DFT results

## OsLaBa2O6 in Fm-3m
r²SCAN results
nearest-neighbour Os–O distance: 1.96 angstrom
nearest-neighbour La–O distance: 2.34 angstrom
nearest-neighbour Ba–O distance: 3.05 angstrom

## NiAs-type aluminium arsenide
r²SCAN results
electronic density of states at the Fermi level N(E_F): 0.14 per eV per atom

## Co4LaCa in R3m
r²SCAN results
heat of formation: 0.15 eV/atom

## SnCrRbCl6 in P312
r²SCAN+U+rVV10 results
Rb 4p electron count per atom (filled states): 6.0
band center ε_4p − E_VBM of occupied Rb states: -9.72 eV
Cr 3d electron count per atom (filled states): 4.4
band center ε_3d − E_VBM of occupied Cr states: -2.96 eV
Sn 5s electron count per atom (filled states): 2.0
band center ε_5s − E_VBM of occupied Sn states: -4.38 eV

## Nb2HfSi in Cmcm
r²SCAN results
mean imaginary part of the interband dielectric function from 800 to 2500 nm: 36

## ordered Sr1.5Ca0.5NI in Cm
r²SCAN+rVV10 shifted to the HSE06 gap results
static refractive index n(0): 2.22
electronic dielectric constant: 4.91
index of refraction at 589 nm: 2.34
long-wavelength birefringence: 0.057
birefringence (λ = 589 nm): 0.068
Abbe's number: 12

## Zn2GeTe4 in I-42m
r²SCAN+rVV10 results
effective mass of electrons: 0.48 m0

## PtPd2Zr in Cmcm
r²SCAN results
C11: 341 GPa
C12: 139 GPa
C13: 134 GPa
C22: 323 GPa
C23: 134 GPa
C33: 336 GPa